Computed values

Compound	Symmetry	System	Theory	Remark	Result
[Al(C$_3$H$_2$O$_4$)(H$_2$O)$_4$]^+ + C$_3$H$_2$O$_4$^2- = [Al(C$_3$H$_2$O$_4$)$_2$(H$_2$O)$_2$]^- + 2 H$_2$O (aqueous)	-	ligand, in any protonation state: malonate	r2SCAN-D4/SMD//B3LYP-D4 with 12 explicit outer waters	the same calculation in ωB97M-V/SMD missed its lab check; the method's mean absolute error on like measurements is 1.9 log units	log K for binding at 25 °C 7.1
Si$_2$N$_2$O	Cmc2$_1$	vacancy on the Si sublattice (V$_\text{Si}$), N↑ − N↓ equivalent to 1 μB at q = -1 and 0 μB at q = -2, higher-lying local minimum at q = -2	r2SCAN meta-GGA	one charge is never the lowest (negative U); such values missed their lab check	emission bandwidth at 0 K for electron capture by a center of charge -1 0.67 eV; emission linewidth at 0 K for hole capture by the -2 charge state 0.48 eV
wz-GaN with a cation-site Lu concentration of 8.33%	-	(0001) growth plane, +3% biaxial strain, one quasi-random Ga$_{44}$Lu$_4$N$_{48}$ simulation cell, free of domain walls	r2SCAN+rVV10	not checked against measurements	e$_{33}$ 1.55 C/m²; e$_{31}$ -0.25 C/m²; e$_{15}$ -0.13 C/m²; e$_{31}$,eff of a substrate-clamped thin film -0.76 C/m²
YCoSi2	Cmcm	r2SCAN structure, axes c < a < b	LAK	-	a-axis ρ₀λ figure of merit in the constant-mean-free-path approximation 11.2 ×10⁻¹⁶ Ω m²; product of bulk resistivity and electron mean free path for current along b, with constant mean free path 34.4 ×10⁻¹⁶ Ω m²; product of bulk resistivity and electron mean free path for current along c, with constant mean free path 8.70 ×10⁻¹⁶ Ω m²; resistivity-mean free path product ρλ in the constant-λ approximation (from the orientationally averaged conductivity) 12.9 ×10⁻¹⁶ Ω m²